First-principles data

Ta self-diffusion along the Σ3 (111)[1-10] symmetric tilt grain boundary in bcc Ta by RPBE (remark: the same calculation in r2SCAN missed its lab check; may depend on the cell's width) -> E$_{f}$(Ta_i) 1.15 eV
otherwise H-covered Si(110), band of the Si-H stretch of SiH bonded to Ge and two Si (one mode per cell) beside the reacting site before the step B2H6(g) → BH3* + BH3(g) (at two bonded surface atoms (bare Ge and bare Ge)), 1.3 nm² cell by r2SCAN+rVV10 -> avg. bond length (stretching bonds) 1.497 angstrom, Cartesian interatomic force constant along the bond 15.6 eV/Å²
BCl$_{3}$ adsorbed on GaN(10$\bar{1}$0) with one OH on each top Ga and one H on each top N, not dissociated, surface concentration 1.01E14 cm-2 by rev-vdW-DF2//r2SCAN+rVV10 (remark: not checked against measurements; at best metastable, as a reacted form is lower in r2SCAN+rVV10; a bond of the surface opens) -> E$_{ads}$ (negative for stable adsorption) -1.54 eV
amorphous In-Ga-Zn oxide (In:Ga:Zn = 3:2:1), O atom (bonded to 2 In and 2 Ga at 1.94 to 2.29 Å), defect-free, quenched sample 5 by r2SCAN with semicore states (remark: such values missed their lab check; a learned potential made the glass) -> C_Q (e²qQ/h) of ¹⁷O -2.23 MHz
zinc telluride, H$_{\mathrm{i}}$-Cl$_{\mathrm{Te}}$, charge 0, C2v symmetry, local vibrational mode: the highest of 4, an asymmetric Zn-H-Zn stretch by DFT (r2SCAN) (remark: rough, as the stretch pulls hard on its neighbours) -> harmonic frequency shift on replacing the defect's hydrogen with deuterium -430.5 cm⁻¹, harmonic isotopic frequency ratio ω_H/ω$_{D}$ (D substituted for the H atom of the defect) 1.410
cubic copper [Fm$\bar{3}$m], Zn solute atom at the (111) surface, surface: unreconstructed (557), step type: A, terrace width: 12.4 Å, step length per Zn: 7.6 Å, substitution site: mid-terrace Cu (top layer) by DFT (PBEsol) (remark: converged only to about 0.04 eV) -> work function change relative to the clean surface 0.02 eV
alpha-quartz silicon dioxide, K$_{\mathrm{i}}$-C$_{\mathrm{Si}}$, lowest-energy structure taken separately for each charge by hybrid DFT (HSE06) (remark: not checked against measurements) -> Ω$_{rel}$ at q = 0 27.6 Å3
HfO$_{2}$:Y,Mo (12.5 and 6.25 cat%, respectively) in the monoclinic P21/c phase, 0 GPa, Hf$_{26}$Y$_{4}$Mo$_{2}$O$_{64}$ quasirandom supercell, single configuration by hybrid DFT (HSE06) (remark: not checked against measurements) -> average high-frequency dielectric constant ε$_{∞}$ 4.37